amorphous InGaZnO_x (In/Ga/Zn molar ratio 2/1/1), O atom (neighbours Ga at 1.83 Å (which has 4 O), Zn at 1.90 Å (4 O), In at 2.18 Å (3 O); 2.27 Å from the defect) at an O vacancy holding one H (charge -1; as H on metal; the missing O was bonded to 1 In and 2 Ga; nearest metals Ga at 1.9 Å, Ga at 2.0 Å, In at 2.3 Å, In at 3.0 Å and Zn at 3.5 Å) / HSE06 ΔSCF on r²SCAN geometries (remark: not checked against measurements; a learned potential made the glass; it may ionize in a larger cell; metals trap two of the electrons, and in HSE06 such forms are almost never as stable as charge +1; without the cell's charged background, about 0.2 eV higher per unit of positive charge) / core-level O 1s binding-energy shift (relative to its element's mean in the defect-free film): -0.24 eV